Computed values

compound, space group, case, theory, remark, result
CoRu3NbTi3, "Amm2, #38", "neutral V_Ti defect (site 1 of 2), 32-atom cell, from the pure elements", r2SCAN meta-GGA, -, formation energy 3.41 eV
NiFeY2Ge4(010) surface, "Amm2, #38", 6.1 Å film, r2SCAN meta-GGA, "doubtful: the cells may differ in a second way, such as a distortion that only some of them made, so their differences needn't come from the stated change", surface energy 1.16 J/m2